Calculated properties

Calculations on thulium formate (R3m, rhombohedral) with DFT-r2SCAN yield an electron occupation of the 5d subshell per thulium atom of 1.2, a barycentre of the filled part of the Tm 5d band referenced to the valence band edge E_v of -4.17 eV, an electron occupation of the 1s subshell per hydrogen atom of 0.8, a barycentre of the filled part of the H 1s band referenced to the valence band edge E_v of -5.71 eV, an electron occupation of the 2p subshell per carbon atom of 2.0 and a barycentre of the filled part of the C 2p band referenced to the valence band edge E_v of -5.95 eV.
With DFT-r2SCAN, we obtain for CaAu2ZnGa (I-4m2, tetragonal) an electron occupation of the 4p subshell per gallium atom of 2.8 and a normalized first moment of the occupied Ga 4p projected density of states about E_F of -3.46 eV.
Calculations on LaAcN2 (R-3m, rhombohedral) with DFT-r2SCAN yield an electron occupation of the 5f subshell per actinium atom of 0.4, a barycentre of the filled part of the Ac 5f band referenced to the valence band edge E_v of -2.40 eV, an electron occupation of the 2p subshell per nitrogen atom of 4.0 and a barycentre of the filled part of the N 2p band referenced to the valence band edge E_v of -1.38 eV.
Calculations on Sc2CrGaC (P4/mmm, tetragonal) with DFT-r2SCAN yield an electron occupation of the 4p subshell per gallium atom of 2.7, a normalized first moment of the occupied Ga 4p projected density of states about E_F of -1.88 eV, an electron occupation of the 2p subshell per carbon atom of 3.5 and a normalized first moment of the occupied C 2p projected density of states about E_F of -2.99 eV.
Calculations on RbTlCu2Br4 (I222, orthorhombic) with r2SCAN+rVV10 yield an electron occupation of the 4p subshell per rubidium atom of 6.0, a barycentre of the filled part of the Rb 4p band referenced to the valence band edge E_v of -10.49 eV, an electron occupation of the 6s subshell per thallium atom of 2.0, a barycentre of the filled part of the Tl 6s band referenced to the valence band edge E_v of -4.51 eV, an electron occupation of the 6p subshell per thallium atom of 0.9 and an electron occupation of the 3d subshell per copper atom of 9.8.
With DFT-r2SCAN, we obtain for Mg13Ga2 (P-1, triclinic) an electron occupation of the 4s subshell per gallium atom of 1.7, a normalized first moment of the occupied Ga 4s projected density of states about E_F of -6.43 eV, an electron occupation of the 4p subshell per gallium atom of 3.8 and a normalized first moment of the occupied Ga 4p projected density of states about E_F of -2.63 eV.
Calculations on Ba3Fe2Sn7 (Cmmm) with DFT-r2SCAN yield an electron occupation of the 5p subshell per barium atom of 6.0, a normalized first moment of the occupied Ba 5p projected density of states about E_F of -13.54 eV, an electron occupation of the 3d subshell per iron atom of 6.7, a normalized first moment of the occupied Fe 3d projected density of states about E_F of -2.90 eV, an electron occupation of the 5s subshell per tin atom of 1.6 and a normalized first moment of the occupied Sn 5s projected density of states about E_F of -7.10 eV.
With DFT-r2SCAN, we obtain for CaAlSi2 (P-3m1, trigonal) an electron occupation of the 3p subshell per aluminum atom of 2.0, a normalized first moment of the occupied Al 3p projected density of states about E_F of -4.65 eV, an electron occupation of the 3p subshell per silicon atom of 3.4 and a normalized first moment of the occupied Si 3p projected density of states about E_F of -3.12 eV.
Calculations on MnCuAs (Pnma) with DFT-r2SCAN yield an electron occupation of the 3d subshell per manganese atom of 5.5, a barycentre of the filled part of the Mn 3d band referenced to the valence band edge E_v of -3.74 eV, an electron occupation of the 3d subshell per copper atom of 9.7, a barycentre of the filled part of the Cu 3d band referenced to the valence band edge E_v of -3.78 eV, an electron occupation of the 4s subshell per arsenic atom of 1.7 and a barycentre of the filled part of the As 4s band referenced to the valence band edge E_v of -12.30 eV.
Calculations on Rb3Pb2PaSe6 (C2/m, monoclinic) with r2SCAN+rVV10 yield an electron occupation of the 5f subshell per protactinium atom of 1.7, a barycentre of the filled part of the Pa 5f band referenced to the valence band edge E_v of -0.98 eV, an electron occupation of the 4p subshell per selenium atom of 4.7 and a barycentre of the filled part of the Se 4p band referenced to the valence band edge E_v of -1.58 eV.
Calculations on ScFeRh14 (P4/mmm, tetragonal) with DFT-r2SCAN yield an electron occupation of the 3d subshell per scandium atom of 1.8, a normalized first moment of the occupied Sc 3d projected density of states about E_F of -2.70 eV, an electron occupation of the 3d subshell per iron atom of 6.4, a normalized first moment of the occupied Fe 3d projected density of states about E_F of -3.70 eV, an electron occupation of the 4d subshell per rhodium atom of 8.2 and a normalized first moment of the occupied Rh 4d projected density of states about E_F of -2.95 eV.
Calculations on SrIn(BF4)F2 (P1, triclinic) with r2SCAN+rVV10 yield an electron occupation of the 5s subshell per indium atom of 1.8, a barycentre of the filled part of the In 5s band referenced to the valence band edge E_v of -1.17 eV, an electron occupation of the 5p subshell per indium atom of 0.5, a barycentre of the filled part of the In 5p band referenced to the valence band edge E_v of -2.56 eV, an electron occupation of the 2p subshell per boron atom of 0.8 and a barycentre of the filled part of the B 2p band referenced to the valence band edge E_v of -7.97 eV.
Calculations on ScPd5Si (P4/mmm, tetragonal) with DFT-r2SCAN yield an electron occupation of the 3d subshell per scandium atom of 1.7, a normalized first moment of the occupied Sc 3d projected density of states about E_F of -2.57 eV, an electron occupation of the 4d subshell per palladium atom of 9.3, a normalized first moment of the occupied Pd 4d projected density of states about E_F of -3.14 eV, an electron occupation of the 3p subshell per silicon atom of 2.7 and a normalized first moment of the occupied Si 3p projected density of states about E_F of -4.21 eV.
With DFT-r2SCAN, we obtain for ScNbGa (P4/nmm, tetragonal) an electron occupation of the 3d subshell per scandium atom of 1.7, a normalized first moment of the occupied Sc 3d projected density of states about E_F of -1.41 eV, an electron occupation of the 4d subshell per niobium atom of 4.3, a normalized first moment of the occupied Nb 4d projected density of states about E_F of -1.70 eV, an electron occupation of the 4s subshell per gallium atom of 1.2 and a normalized first moment of the occupied Ga 4s projected density of states about E_F of -6.48 eV.
With DFT-r2SCAN, we obtain for KSb(NO3)F3 (Pbca, orthorhombic) an electron occupation of the 3p subshell per potassium atom of 6.0, a barycentre of the filled part of the K 3p band referenced to the valence band edge E_v of -10.93 eV, an electron occupation of the 5s subshell per antimony atom of 1.7, a barycentre of the filled part of the Sb 5s band referenced to the valence band edge E_v of -5.19 eV, an electron occupation of the 5p subshell per antimony atom of 1.2 and a barycentre of the filled part of the Sb 5p band referenced to the valence band edge E_v of -3.78 eV.
With DFT-r2SCAN, we obtain for Cu5Sb2 (Ibam, orthorhombic) an electron occupation of the 3d subshell per copper atom of 9.8, a normalized first moment of the occupied Cu 3d projected density of states about E_F of -3.49 eV, an electron occupation of the 5s subshell per antimony atom of 1.7, a normalized first moment of the occupied Sb 5s projected density of states about E_F of -10.02 eV, an electron occupation of the 5p subshell per antimony atom of 3.9 and a normalized first moment of the occupied Sb 5p projected density of states about E_F of -4.26 eV.